At the LAK on r2SCAN geometries level, an O atom (bonded to 1 In and 2 Ga at 1.83 to 2.23 Å) in low-density non-crystalline InGaZnO4 (mass density 4.75 g/cm³) (defect-free, quenched sample 6) (remark: such values missed their lab check; a learned potential made the glass) shows a ¹⁷O quadrupolar coupling constant C_Q of 5.14 MHz.